{"formula": "In-Ga-O in the amorphous phase (In:Ga at. ratio 2:1)", "case": "O atom (neighbours Ga at 1.93 Å (which has 5 O), In at 2.13 Å (5 O), In at 2.14 Å (5 O); 2.8 Å from the defect) at an O vacancy (charge 0; the missing O was bonded to 2 In and 1 Ga; nearest metals Ga at 1.7 Å, In at 1.9 Å, In at 2.4 Å, In at 3.0 Å and Ga at 3.1 Å), spectral broadening 1 eV, measured ZnO peak used as the energy calibration standard", "xc": "LAK with a full core hole on r²SCAN geometries", "remark": "such values missed their lab check; a learned potential made the glass", "E_onset (O K-edge, σ = 0.25 Mb) [eV]": 531.01, "spectral centroid E_c of the oxygen K-edge absorption in the range 528 to 548 eV [eV]": 538.64, "1st peak energy in O K-XANES (of 4 peaks) [eV]": 533.8, "energy position of oxygen K-edge XANES peak 2 of 4 [eV]": 537.5, "O K-edge XANES peak position (peak 3 of 4) [eV]": 540.9, "oxygen K-edge absorption peak energy (4th of 4 peaks) [eV]": 546.9}
{"formula": "In-Ga-O in the amorphous phase (In:Ga at. ratio 1:1)", "case": "O atom (neighbours In at 2.01 Å (which has 6 O), Ga at 2.02 Å (5 O), In at 2.26 Å (7 O), In at 2.29 Å (6 O)), quenched, defect-free, sample ID 8, 1 eV broadening applied, energy calibrant: measured ZnO peak", "xc": "r²SCAN with a full core hole", "remark": "such values missed their lab check; a learned potential made the glass", "E_onset (O K-edge, σ = 0.25 Mb) [eV]": 531.63, "spectral centroid E_c of the oxygen K-edge absorption in the range 528 to 548 eV [eV]": 538.65, "1st peak energy in O K-XANES (of 4 peaks) [eV]": 533.4, "energy position of oxygen K-edge XANES peak 2 of 4 [eV]": 536.1, "O K-edge XANES peak position (peak 3 of 4) [eV]": 539.3, "oxygen K-edge absorption peak energy (4th of 4 peaks) [eV]": 541.6}
{"formula": "a-InGaZnO (In:Ga:Zn = 1:2:1)", "case": "O atom (neighbours Ga at 1.83 Å (which has 4 O), Ga at 1.95 Å (6 O), Zn at 1.98 Å (5 O)), quenched, defect-free, sample ID 8, 1 eV broadening applied, energy calibrant: measured ZnO peak", "xc": "r²SCAN with a full core hole", "remark": "such values missed their lab check; a learned potential made the glass", "E_onset (O K-edge, σ = 0.25 Mb) [eV]": 531.66, "spectral centroid E_c of the oxygen K-edge absorption in the range 528 to 548 eV [eV]": 538.95, "1st peak energy in O K-XANES (of 3 peaks) [eV]": 535.0, "energy position of oxygen K-edge XANES peak 2 of 3 [eV]": 539.5, "O K-edge XANES peak position (peak 3 of 3) [eV]": 547.4}
{"formula": "amorphous Ga-Zn oxide (Ga:Zn = 1:5)", "case": "O atom (neighbours Ga at 1.81 Å (which has 4 O), Zn at 1.99 Å (4 O), Zn at 2.00 Å (4 O), Zn at 2.20 Å (5 O)), defect-free, quenched sample 1, 1 eV broadening, energy scale calibrated to ZnO's measured peak", "xc": "LAK with a full core hole on r²SCAN geometries", "remark": "such values missed their lab check; a learned potential made the glass", "E_onset (O K-edge, σ = 0.25 Mb) [eV]": 532.35, "spectral centroid E_c of the oxygen K-edge absorption in the range 528 to 548 eV [eV]": 538.58, "1st peak energy in O K-XANES (of 2 peaks) [eV]": 535.5, "energy position of oxygen K-edge XANES peak 2 of 2 [eV]": 543.5}
{"formula": "a-InGaZnO (In:Ga:Zn = 2:1:3)", "case": "O atom (neighbours Zn at 1.87 Å (which has 3 O), In at 2.17 Å (6 O), In at 2.20 Å (5 O), In at 2.25 Å (5 O); 2.56 Å from the defect) at an O vacancy (charge +2; the missing O was bonded to 2 In, 1 Ga and 1 Zn; nearest metals In at 2.4 Å, In at 2.5 Å, Zn at 2.6 Å, Ga at 2.8 Å and Zn at 2.9 Å), spectral broadening 1 eV, measured ZnO peak used as the energy calibration standard", "xc": "r²SCAN with half a core hole", "remark": "such values missed their lab check; a learned potential made the glass", "E_onset (O K-edge, σ = 0.25 Mb) [eV]": 531.89, "spectral centroid E_c of the oxygen K-edge absorption in the range 528 to 548 eV [eV]": 538.62, "1st peak energy in O K-XANES (of 4 peaks) [eV]": 534.1, "energy position of oxygen K-edge XANES peak 2 of 4 [eV]": 536.5, "O K-edge XANES peak position (peak 3 of 4) [eV]": 541.7, "oxygen K-edge absorption peak energy (4th of 4 peaks) [eV]": 544.1}
{"formula": "Ga-Zn-O in the amorphous phase (Ga:Zn at. ratio 1:2)", "case": "O atom (neighbours Ga at 1.83 Å (which has 4 O), Ga at 1.89 Å (4 O), Zn at 1.93 Å (4 O)), quenched, defect-free, sample ID 3, 1 eV broadening applied, energy calibrant: measured ZnO peak", "xc": "r²SCAN with a full core hole", "remark": "such values missed their lab check; a learned potential made the glass", "E_onset (O K-edge, σ = 0.25 Mb) [eV]": 532.39, "spectral centroid E_c of the oxygen K-edge absorption in the range 528 to 548 eV [eV]": 538.88, "1st peak energy in O K-XANES (of 3 peaks) [eV]": 534.2, "energy position of oxygen K-edge XANES peak 2 of 3 [eV]": 537.0, "O K-edge XANES peak position (peak 3 of 3) [eV]": 543.3}
{"formula": "a-InGaZnO (In:Ga:Zn = 1:4:1)", "case": "O atom (neighbours Ga at 1.80 Å (which has 4 O), Zn at 1.94 Å (4 O), In at 2.09 Å (5 O)), quenched, defect-free, sample ID 5, 1 eV broadening applied, energy calibrant: measured ZnO peak", "xc": "LAK with a full core hole on r²SCAN geometries", "remark": "such values missed their lab check; a learned potential made the glass", "E_onset (O K-edge, σ = 0.25 Mb) [eV]": 532.08, "spectral centroid E_c of the oxygen K-edge absorption in the range 528 to 548 eV [eV]": 538.56, "1st peak energy in O K-XANES (of 2 peaks) [eV]": 534.2, "energy position of oxygen K-edge XANES peak 2 of 2 [eV]": 538.1}
{"formula": "amorphous InGaZnO4 (cooled at 270 K/ps)", "case": "O atom (neighbours Ga at 1.86 Å (which has 4 O), Ga at 1.90 Å (4 O), Zn at 2.10 Å (4 O)), defect-free, quenched sample 8, 1 eV broadening, energy scale calibrated to ZnO's measured peak", "xc": "LAK with a full core hole on r²SCAN geometries", "remark": "such values missed their lab check; a learned potential made the glass", "E_onset (O K-edge, σ = 0.25 Mb) [eV]": 532.46, "spectral centroid E_c of the oxygen K-edge absorption in the range 528 to 548 eV [eV]": 538.41, "1st peak energy in O K-XANES (of 2 peaks) [eV]": 534.7, "energy position of oxygen K-edge XANES peak 2 of 2 [eV]": 537.8}
{"formula": "amorphous In-Ga oxide (In:Ga = 1:2)", "case": "O atom (neighbours Ga at 1.78 Å (which has 4 O), Ga at 1.79 Å (4 O); 3.12 Å from the defect) at an O vacancy (charge +2; the missing O was bonded to 2 In and 1 Ga; nearest metals In at 2.2 Å, In at 2.3 Å, Ga at 2.8 Å, Ga at 3.3 Å and Ga at 3.5 Å), 1 eV broadening, energy scale calibrated to ZnO's measured peak", "xc": "r²SCAN with a full core hole", "remark": "such values missed their lab check; a learned potential made the glass; includes a lasting rearrangement of the glass", "E_onset (O K-edge, σ = 0.25 Mb) [eV]": 531.93, "spectral centroid E_c of the oxygen K-edge absorption in the range 528 to 548 eV [eV]": 538.56, "1st peak energy in O K-XANES (of 3 peaks) [eV]": 534.4, "energy position of oxygen K-edge XANES peak 2 of 3 [eV]": 537.5, "O K-edge XANES peak position (peak 3 of 3) [eV]": 546.6}
{"formula": "amorphous In2O3", "case": "O atom (neighbours In at 2.05 Å (which has 6 O), In at 2.13 Å (6 O), In at 2.14 Å (6 O)), defect-free, quenched sample 6, 1 eV broadening, energy scale calibrated to ZnO's measured peak", "xc": "r²SCAN with a full core hole", "remark": "such values missed their lab check; a learned potential made the glass", "E_onset (O K-edge, σ = 0.25 Mb) [eV]": 531.39, "spectral centroid E_c of the oxygen K-edge absorption in the range 528 to 548 eV [eV]": 538.14, "1st peak energy in O K-XANES (of 2 peaks) [eV]": 532.8, "energy position of oxygen K-edge XANES peak 2 of 2 [eV]": 536.9}
{"formula": "In-Ga-O in the amorphous phase (In:Ga at. ratio 1:5)", "case": "O atom (neighbours Ga at 1.86 Å (which has 4 O), Ga at 1.88 Å (4 O), Ga at 1.96 Å (3 O); 2.9 Å from the defect) at an O vacancy (charge 0; the missing O was bonded to 3 Ga; nearest metals Ga at 1.4 Å, Ga at 1.5 Å, Ga at 2.3 Å, Ga at 2.7 Å and Ga at 3.4 Å), spectral broadening 1 eV, measured ZnO peak used as the energy calibration standard", "xc": "LAK with a full core hole on r²SCAN geometries", "remark": "such values missed their lab check; a learned potential made the glass; includes a lasting rearrangement of the glass", "E_onset (O K-edge, σ = 0.25 Mb) [eV]": 533.01, "spectral centroid E_c of the oxygen K-edge absorption in the range 528 to 548 eV [eV]": 538.55, "1st peak energy in O K-XANES (of 3 peaks) [eV]": 535.0, "energy position of oxygen K-edge XANES peak 2 of 3 [eV]": 541.5, "O K-edge XANES peak position (peak 3 of 3) [eV]": 546.1}
{"formula": "a-InGaZnO (In:Ga:Zn = 5:1:6)", "case": "O atom (neighbours Ga at 2.00 Å (which has 5 O), Zn at 2.01 Å (4 O), In at 2.06 Å (4 O), Zn at 2.06 Å (4 O); 1.72 Å from the defect) at an O vacancy (charge +2; the missing O was bonded to 2 In and 2 Zn; nearest metals Zn at 2.2 Å, In at 2.2 Å, Zn at 2.6 Å, In at 2.6 Å and Ga at 3.3 Å), spectral broadening 1 eV, measured ZnO peak used as the energy calibration standard", "xc": "r²SCAN with a full core hole", "remark": "such values missed their lab check; a learned potential made the glass", "E_onset (O K-edge, σ = 0.25 Mb) [eV]": 531.70, "spectral centroid E_c of the oxygen K-edge absorption in the range 528 to 548 eV [eV]": 538.36, "1st peak energy in O K-XANES (of 2 peaks) [eV]": 535.5, "energy position of oxygen K-edge XANES peak 2 of 2 [eV]": 541.4}
{"formula": "a-InGaZnO (In:Ga:Zn = 1:3:6)", "case": "O atom (neighbours Ga at 1.85 Å (which has 5 O), Zn at 1.93 Å (4 O), Ga at 1.96 Å (5 O)), quenched, defect-free, sample ID 5, 1 eV broadening applied, energy calibrant: measured ZnO peak", "xc": "LAK with a full core hole on r²SCAN geometries", "remark": "such values missed their lab check; a learned potential made the glass", "E_onset (O K-edge, σ = 0.25 Mb) [eV]": 531.89, "spectral centroid E_c of the oxygen K-edge absorption in the range 528 to 548 eV [eV]": 539.06, "1st peak energy in O K-XANES (of 4 peaks) [eV]": 533.4, "energy position of oxygen K-edge XANES peak 2 of 4 [eV]": 535.0, "O K-edge XANES peak position (peak 3 of 4) [eV]": 542.1, "oxygen K-edge absorption peak energy (4th of 4 peaks) [eV]": 547.3}